Simulation summary

Y$_4$AsSbBi$_2$ (space group P2/m, monoclinic), with the lattice vectors of Sc$_4$AsSbBi$_2$ | HSE06 | average DOS within approximately ±0.2 eV of the Fermi level 0.097 states/eV per atom
Ti$_2$Nb$_3$TaC$_3$ (space group P3m1, trigonal) | HSE06 | average DOS within approximately ±0.2 eV of the Fermi level 0.593 states/eV per atom
In₃TeSeS (space group P3m1, no. 156) | PBEsol (remark: doubtful) | average DOS within approximately ±0.2 eV of the Fermi level 0.432 states/eV per atom
Al$_4$PdRu$_3$ (space group Pmmm, orthorhombic) | TM | average DOS within approximately ±0.2 eV of the Fermi level 0.505 states/eV per atom
SnCu (space group P6/mmm) | HSE06 | average DOS within approximately ±0.2 eV of the Fermi level 0.319 states/eV per atom
Zn$_2$LaBaSi$_2$ (space group P$\bar{3}$m1, trigonal), (0001) biaxial strain, ε = -1% | r2SCAN | average DOS within approximately ±0.2 eV of the Fermi level 0.531 states/eV per atom | E$_{strain}$ 2.342 meV/atom | average in-plane normal stress (+ tensile, − compressive) -1.560 GPa
VCaO$_2$H (space group P4/mmm, tetragonal) | HSE06 (remark: not the ground state; doubtful) | average DOS within approximately ±0.2 eV of the Fermi level 0.251 states/eV per atom
In$_4$YN$_5$ (space group I$\bar{4}$m2, tetragonal) | TM | average DOS within approximately ±0.2 eV of the Fermi level 0.046 states/eV per atom
Al$_2$AgZn (space group P4/mmm, tetragonal) | LDA | average DOS within approximately ±0.2 eV of the Fermi level 0.332 states/eV per atom
Nb₂Mo₄RuPt (space group Pmmm, no. 47) | LDA | average DOS within approximately ±0.2 eV of the Fermi level 1.097 states/eV per atom
ZnCuGe (space group F$\bar{4}$3m, cubic) | rev-vdW-DF2 | average DOS within approximately ±0.2 eV of the Fermi level 0.324 states/eV per atom | Fermi-surface average of v$_F$ 10.75 10⁵ m/s
TiMo2Se6 (space group P3m1), -0.5% biaxial strain in the (0001) plane | GFN1-xTB (tight binding) (remark: doubtful: it relaxed to a cell whose proportions differ from the given one's by over 8%) | average DOS within approximately ±0.2 eV of the Fermi level 0.488 states/eV per atom | E$_{strain}$ 0.327 meV/atom | average in-plane normal stress (+ tensile, − compressive) -0.699 GPa
Al$_4$Ga$_3$Zn (space group Imm2, orthorhombic) | LDA | average DOS within approximately ±0.2 eV of the Fermi level 0.356 states/eV per atom
LiCo$_5$ (space group P4/mmm, tetragonal) | PBEsol | average DOS within approximately ±0.2 eV of the Fermi level 0.983 states/eV per atom | spin polarization near E$_F$ -67.20 % | G$_{VRH}$ 72.86 GPa | Young's modulus (Voigt–Reuss–Hill average) 186.0 GPa | elastic stiffness c11 318.6 GPa | elastic stiffness c12 42.39 GPa
ZnCuAgSc (space group F$\bar{4}$3m, cubic) | HSE06 | average DOS within approximately ±0.2 eV of the Fermi level 0.504 states/eV per atom | Fermi-surface average of v$_F$ 6.267 10⁵ m/s | G$_{VRH}$ 23.71 GPa | Young's modulus (Voigt–Reuss–Hill average) 65.51 GPa | elastic stiffness c11 108.6 GPa | elastic stiffness c12 84.27 GPa
TiF (space group R$\bar{3}$m, rhombohedral) | rVV10 (remark: doubtful: the average over energy may be far from the value at the Fermi level itself, and can even change the other way) | average DOS within approximately ±0.2 eV of the Fermi level 0.366 states/eV per atom | Fermi-surface average of v$_F$ 1.486 10⁵ m/s